DFT results

We ran transition-state theory on HSE06-D3(BJ)//r2SCAN+rVV10 on the reaction Si-H* + Ru(cymene)(chd) → Si-Ru(cymene)(chd·H)* (Ru(cymene)(chd) = (1,3-cyclohexadiene)(p-cymene)ruthenium) on Si(100)-(2×1):H with one H per dimer atom (1.18 nm² surface unit cell, gas-phase pressure of 10 Pa) (remark: r2SCAN+rVV10 missed its lab check on sticking probabilities; a lower path may exist; crowded by its periodic images; the path runs on past a lower product; the product can fall back, so it assumes a further step that takes 1 s; the saddle covers only part of the step; with estimated vibrations) and found that its log10(r_net / s⁻¹) per site at 150 °C, competing reactions neglected is -10.2, its log10(r_net / s⁻¹) per site at 250 °C, competing reactions neglected is -8.4, its log10(r_net / s⁻¹) per site at 350 °C, competing reactions neglected is -7.3 and its log10(r_net / s⁻¹) per site at 450 °C, competing reactions neglected is -7.5.